Q: What does hybrid DFT (HSE06) give for a (100)-oriented orthorhombic Pt2Cu surface [Cmcm] (5.6 Å film)?
A: The E_vac − EF is 5.29 eV.

Q: What does DFT (r2SCAN) give for the (001) surface of Au3Sn2Ge2 [C2/m] (12.5 Å film)?
A: The E_vac − EF is 4.54 eV.